First-principles data

trigonal BaSr2HfB2O8 (P-3m1, no. 164) | HSE06 hybrid DFT | V/N 12 Å^3/atom
cubic phosphorus(V) oxide (P2O5) (I2_13, no. 199) | r2SCAN meta-GGA | enthalpy of formation -2.1 eV atom⁻¹; vs experiment: P2O5 (hexagonal, R3c): formation enthalpy = -2.2091 eV/atom (298.15 K, relative to white P)
tetragonal K3CoO2 (P4_2/mnm, no. 136) | r2SCAN meta-GGA | enthalpy of formation -1.2 eV atom⁻¹
orthorhombic W2CoBeSi2 (Ama2, no. 40) | r2SCAN meta-GGA | K0 276 GPa
cubic LuHfFe4 (F-43m, no. 216) | r2SCAN meta-GGA | enthalpy of formation -0.2 eV atom⁻¹
cubic Rb2GeF6 (Fm-3m) | r2SCAN+rVV10 | enthalpy of formation -3.0 eV atom⁻¹
SrLaMn2O6 (Fm-3m) | r2SCAN meta-GGA | enthalpy of formation -2.8 eV atom⁻¹
hexagonal TiMoP2 (P-6m2, no. 187) | r2SCAN+rVV10 | magnetization M 0.0 μB per atom